Simulation summary

Ca2RhIr3Ga4 (space group P-4m2, tetragonal)
functional: r2SCAN
N(E_F): 0.33 per eV per atom

Heusler Ni2MnSn (space group Fm-3m), 119Sn Mössbauer spectrum
functional: r2SCAN
isomer shift (IS) at the Sn site relative to CaSnO3 or SnO2: 1.26 mm/s
quadrupole splitting ΔE_Q of Sn: 0.00 mm/s

C7H17EuO11 (space group P-1)
functional: r2SCAN+rVV10
conduction-band density-of-states effective mass: 14 m0
conduction band effective density of states N_c at 300 K: 1.3e+21 cm^-3
energy of the next same-spin conduction band above the lowest conduction band: 0.00 eV
separation between E_c↑ and E_c↓: 3.86 eV
hole effective mass parallel to the layers: 42 m0
hole DOS effective mass: 15 m0

Ca2Mo3O8 (space group P-1, triclinic)
functional: HSE06
highest Mo on-site moment magnitude within atom-centered spheres: 1.04 μ_B

Mn2Co2Ir2AlSi (space group P-4m2, tetragonal)
functional: r2SCAN
volume-specific absorption cross-section σ_abs/V of a small sphere in H₂O (400–700 nm): 8.5 μm²/μm³
volume-specific absorption cross-section σ_abs/V of a small sphere in H₂O (700–1350 nm): 6.0 μm²/μm³

Pt6AgB3 (space group Cm, monoclinic)
functional: r2SCAN
ħω_p: 3.86 eV
Fermi velocity v_F (rms): 5.05 ×10⁵ m/s
ρλ: 18.1 ×10⁻¹⁶ Ω m²
lowest Drude plasma frequency: 2.98 eV
largest principal value of ω_p: 4.43 eV
ρλ product along the best axis: 13.9 ×10⁻¹⁶ Ω m²

Mg3RhIn2 (space group Cmmm, orthorhombic)
functional: r2SCAN
resistivity–mean free path product along the worst axis: 14.3 ×10⁻¹⁶ Ω m²

RuAuAl2 (space group Cmmm)
functional: r2SCAN
calculated band gap: 0.0 eV

Ga7Al2 (space group P-31m, trigonal)
functional: r2SCAN
mean Bader charge on gallium atoms: -0.14 e
mean Bader charge on aluminum atoms: 0.49 e

SrFeCoP2 (space group I-4m2)
functional: r2SCAN
magnetization M: 0.0 μ_B/atom

NaBiWMoO8 (space group I-4, tetragonal)
functional: r2SCAN shifted to the HSE06 gap
refractive index extrapolated to infinite wavelength: 2.20
optical permittivity ε_opt: 4.82
refractive index at 589 nm: 2.27
long-wavelength birefringence: 0.099
birefringence at 589 nm: 0.122
V-number: 21

La6CoRhIr2 (space group R3)
functional: r2SCAN
ΔH_f: -0.5 eV atom⁻¹